Simulation summary

| compound | symmetry | case | method | cleavage energy Ecl [J/m^2] |
|---|---|---|---|---|
| titanium disulphide | P3̄m1, trigonal | atomically thin sheet, 5L | DFT (LDA) | 0.40 |